Computed values

formula, space group, case, method, result
monoclinic sodium nickel fluoride (Na2NiF4), #14, "ion: Na, by: vacancy", the learned potential PET-OMat (on structures that it relaxed and DFT didn't), "migration barrier for Na by vacancies, by a learned potential 0.41 eV; migration barrier for Na by vacancies in all three directions, by a learned potential 1.11 eV"
monoclinic sodium yttrium chloride (NaYCl4), #13, "ion: Na, by: vacancy, directions: 1", a learned potential (on structures that it relaxed and DFT didn't), "migration barrier for Na by vacancies, by a learned potential 0.47 eV"